Computed values

With harmonic transition-state theory on RPBE//rev-vdW-DF2, we obtain for the reaction cyclo[C(C(C)(CH2))CH(O)CHC(C)CHCH]* + O* → cyclo[C(C(C)(CH2))CH(O)CC(C)CHCH]* + OH* on Ru(0001) a log10 of the forward rate coefficient in s⁻¹ per surface site at 200 °C, for unit coverages of the reactants of -9.4, a log10 of the forward rate coefficient in s⁻¹ per surface site at 300 °C, for unit coverages of the reactants of -5.3, a log10 of the forward rate coefficient in s⁻¹ per surface site at 400 °C, for unit coverages of the reactants of -2.5 and a lg(k_rev/s⁻¹) at 300 °C, site-normalised, unit coverages of 7.3.
Calculations on the reaction Mo(PhMe)* → Mo(cyclo[C(CH2)CHCHCHCHCH])* + H* on Mo(110) with harmonic transition-state theory on optB88-vdW//rev-vdW-DF2 (remark: the same calculation in rev-vdW-DF2 missed its lab check on barriers) yield a log10(kf/s⁻¹) at 200 °C of 8.7, a log10(kf/s⁻¹) at 300 °C of 9.4, a log10(kf/s⁻¹) at 400 °C of 9.9 and a lg(k_rev/s⁻¹) at 300 °C, site-normalised, unit coverages of 3.2.